DFT results

1. As2 In3 P1 (space group P3m1), Si_P, site fraction 1/4: PBEsol calculated HOMO-LUMO energy gap ΔEHL 0.000 eV
2. B3 C3 La1 (space group R3m): optB88-vdW mean density of states in a window of roughly ±0.4 eV centred on EF 0.186 states/eV per atom
3. C1 Hf1 N1 Nb1 (space group P-6m2), B_C, site fraction 1/8: SevenNet-l3i5 (machine-learned potential) ΔE_sub 0.19 eV
4. Co2Si (space group Pnma): PBEsol mean density of states in a window of roughly ±0.4 eV centred on EF 0.966 states/eV per atom, spin polarisation in the vicinity of the Fermi level -5.13 %, maximum local spin moment 0.297 μB
5. Co1 Mo1 Ni3 Si7 (space group R3m), Mo_Si⁰ (site 7 of 7), 36-atom host supercell, chemical potentials taken from the elemental phases: r2SCAN formation energy 1.27 eV
6. Mo1 O4 W1, Cr_Mo in a sheet, site fraction 1/6: r2SCAN (remark: doubtful) ΔE_sub 0.87 eV
7. NbWCr2N2 (space group P4/nmm), (100) surface, 9.0 Å film: r2SCAN (remark: doubtful) mean density of states in a window of roughly ±0.2 eV centred on EF 0.616 states/eV per atom
8. Ba1 N4 Si2 Sr1 (space group Cmc21): revPBE+D3(BJ) (remark: doubtful) CBM effective mass 0.45 m0
9. O4 Si1 Sn1 (space group P21): PBE ΔEf -2.04 eV per atom
10. CuPt-ordered InGaAs2(11-20) slab (space group R3m), film thickness 4.2 Å: PBEsol ionization potential 5.20 eV
11. Ga3PAsSb (space group P3m1), (11-20) surface, 6.1 Å film: LDA electron affinity 5.02 eV
12. hafnia, (100) slab, t ≈ 12 Å, outermost O atoms replaced with Se: WC electron affinity 5.08 eV
13. L11 NiCu(10-10) slab, film thickness 3.6 Å: PBEsol specific surface energy 2.32 J/m^2
14. Heusler LiPd2Ge (space group Fm-3m), neutral Li-on-Pd antisite, 32-atom cell: LDA (remark: doubtful: the average over energy may be far from the value at the Fermi level itself, and can even change the other way) mean density of states in a window of roughly ±0.4 eV centred on EF 0.406 states/eV per atom
15. Al4 Ba1 Ge4 Zr1 (space group P2/m): SevenNet-l3i5 (machine-learned potential) (remark: doubtful: it relaxed to a cell whose proportions differ from the given one's by over 8%) GH 18.52 GPa, VRH Young's modulus 50.78 GPa, Poisson's ratio (Hill) 0.371
16. Cu (space group Fm-3m): LDA mean density of states in a window of roughly ±0.4 eV centred on EF 0.276 states/eV per atom